Calculated properties

At the PBEsol level, lead zinc sulfide (Pb3Zn2S5) [#12] shows a polycrystalline shear wave velocity of 1.686 km/s and a Debye temperature from elastic constants of 193.1 K.

According to Stillinger-Weber (force field), Cd4Hg2Se2TeS3 [#5] has a polycrystalline shear wave velocity of 2.116 km/s and a Debye temperature from elastic constants of 233.3 K.

At the MACE-MPA-0 (machine-learned potential) level, the Ti-Nb-Fe-Pd compound Ti2NbFe2Pd [#139] shows a polycrystalline shear wave velocity of 2.683 km/s and a Debye temperature from elastic constants of 369.4 K.

According to PBEsol, Zn3Cd2S2Te3 [#8] has a polycrystalline shear wave velocity of 1.986 km/s and a Debye temperature from elastic constants of 222.6 K.